{"formula": "bare Cu(111)", "case": "reaction SiH(NMe2)3 → Si(NMe2)3* + H* (SiH(NMe2)3 = tris(dimethylamino)silane) at a full inhibitor layer of butanethiol (bound by BuSH → C4H9S* + ½ H2; 6.1 per nm²), less one molecule per cell,, 1.48 nm² cell", "xc": "rev-vdW-DF2//r²SCAN+rVV10", "remark": "not checked against measurements; a surface atom is drawn up, over an unknown barrier; from a constrained structure, not a true saddle", "transition-state energy (relative to the separated reactants) [eV]": 2.95, "activation barrier (from the adsorbed state) [eV]": 3.38, "shift of the transition-state energy by the inhibitor (inhibited less uninhibited surface, each at its best site) [eV]": 3.50}
{"formula": "a-HfO₂ with an OH site density of 6.7 sites/nm²", "case": "reaction C2H6ClOSi* + H* → C2H7ClOSi at a full inhibitor layer of dichlorodimethylsilane (bound by SiMe2Cl2 + H* → SiC2H6Cl* + HCl; 3.3 per nm²), cell footprint 1.19 nm²", "xc": "ωB97M-V//r²SCAN+rVV10", "remark": "r2SCAN+rVV10 missed its lab check on layers' densities and losses; one patch of a glass that a learned potential made; the saddle may be that of another motion", "activation barrier [eV]": 0.80, "largest barrier from a minimum on the path itself [eV]": 0.89}